According to r²SCAN, OsIrP (F-43m) has a solar absorptance of a flat surface of 25 %, a localized surface plasmon resonance quality factor −ε1/ε2 at 450 nm of 0.00, a reflectance R at λ = 450 nm of 35 % and an absolute reflectance anisotropy between polarizations at 450 nm of 0 points. According to r²SCAN, KCd2As2 (I4/mmm) has a calculated electronic band gap of 0.00 eV. According to r²SCAN, 1T-vanadium(IV) sulfide has a theoretical density of 3.45 g/cc, an energy above the lowest-energy combination of other phases of 31 meV atom⁻¹, a cohesive energy of the solid of 4.54 eV per atom and a DOS at EF of 0.13 per eV per atom. According to r²SCAN, SrCa7Pd2 (P4mm) has a V/N of 37.5 Å3/atom.